Computed values

gaseous Ga(OH)(Me-amd)2 (name: bis(N,N'-dimethylacetamidinato)(hydroxo)gallium) was studied in ωB97M-V//ωB97X-D3(BJ) (remark: the ion is at best metastable), where its Ga-centred 4p character of the orbital holding the additional electron in the structurally rearranged anion equals 37 %, its Ga-centred 4s character of the orbital holding the additional electron in the structurally rearranged anion equals 28 %, its N-centred 2p character of the orbital holding the additional electron in the structurally rearranged anion equals 12 %, its O-centred 2p character of the orbital holding the additional electron in the structurally rearranged anion equals 9 %, its excess-electron orbital weight outside the occupied shells of the isolated atoms (rearranged anion) equals 5 % and its RMS radius of the excess-electron orbital in the rearranged anion equals 2.0 angstrom.